Calculated properties

Calculations on a monoclinic ZrS3(001)/cubic GeTe(110) heterostructure with r²SCAN+rVV10 with HSE06 band edges yield a valence band offset of the film with respect to the substrate of -1.95 eV and a conduction band offset of the film with respect to the substrate of -0.265 eV. Calculations on rhombohedral NiBr2(0001)/hexagonal WSe2(0001) with r²SCAN+rVV10 yield a W_sep of 0.250 J/m2, a shortest distance across the interface of 3.61 Å and an interface dipole (ID) of 0.134 eV.